Calculated properties

compound  space group  case  theory  lattice constant a [Å]  lattice constant b [Å]  lattice constant c [Å]  density [g/cm³]  mean distance to the nearest neighbour [Å]  shortest distance from Ge to its first shell of neighbours [Å]
monoclinic Ge2Sb2Se2Te3  Cm  biaxial ε∥ = +3%, (001) plane  PBE  13.83  6.243  9.367  5.272  2.710  2.563